Simulation summary

Compound; Symmetry; Theory; Near-Fermi-level density of states (DOS, window half-width ≈ 0.2 eV) [states/eV per atom]; Hill shear modulus [GPa]; Young's modulus E in the Hill approximation [GPa]; ν_VRH; Isotropic aggregate V_P [km s⁻¹]; Transverse elastic wave velocity in the polycrystal [km s⁻¹]
RhPt5; Cmmm; GGA-PBEsol; 1.823; 85.77; 234.2; 0.365; 4.470; 2.061